{"compound": "cubic perovskite TlNiF3", "system": "(110)-plane biaxial strain: -2%", "method": "MACE-MPA-0 (machine-learned potential)", "strain energy E_s [meV atom⁻¹]": 4.694, "mean in-plane normal stress in the tension-positive convention [GPa]": -2.728}
{"compound": "Al5 Ir1 Ni3 Ru1", "space_group": "P4mm, no. 99", "system": "(001)-plane biaxial strain: +1%", "method": "PBEsol", "remark": "doubtful", "strain energy E_s [meV atom⁻¹]": 2.018}
{"compound": "V2MoO6", "space_group": "P-31m", "system": "+2.4% biaxial strain in the (0001) plane", "method": "CHGNet 0.3.0 (machine-learned potential)", "strain energy E_s [meV atom⁻¹]": -3.525, "mean in-plane normal stress in the tension-positive convention [GPa]": 4.654}
{"compound": "Co1 Os1 Zr2", "space_group": "R-3m, no. 166", "system": "(110)-plane biaxial strain: -1.5%", "method": "SevenNet-0 (machine-learned potential)", "remark": "not the ground state", "strain energy E_s [meV atom⁻¹]": 3.675, "mean in-plane normal stress in the tension-positive convention [GPa]": -2.304}
{"compound": "ordered In0.8Ga0.2N", "space_group": "I4/m, no. 87", "system": "-1.6% [100] uniaxial strain", "method": "r²SCAN", "strain energy E_s [meV atom⁻¹]": 2.484, "stress along the uniaxial loading direction (positive for tension) [GPa]": -4.044}
{"compound": "Pb6 S2 Se1 Te3", "space_group": "C2/m, no. 12", "system": "(001)-plane biaxial strain: +0.75%", "method": "WC", "strain energy E_s [meV atom⁻¹]": 0.696, "mean in-plane normal stress in the tension-positive convention [GPa]": 0.514}
{"compound": "anti-CdI2-type dititanium oxide", "system": "-2% [1-100] uniaxial strain", "method": "CHGNet 0.3.0 (machine-learned potential)", "strain energy E_s [meV atom⁻¹]": 1.051, "stress along the uniaxial loading direction (positive for tension) [GPa]": -1.558}
{"compound": "La1 N1 O2 Ti1", "space_group": "I212121, no. 24", "system": "(001)-plane biaxial strain: +3%", "method": "PET-MAD-S 1.6 (machine-learned potential)", "strain energy E_s [meV atom⁻¹]": 23.88, "mean in-plane normal stress in the tension-positive convention [GPa]": 9.898}